crystal & symmetry & case & theory & remark & hole conductivity effective mass (directional harmonic mean) [m_0] \\
\hline
baddeleyite-type NbNO & P2$_1$/c & +1.5% biaxial strain in the (001) plane & r2SCAN+rVV10 & doubtful & 1.192 \\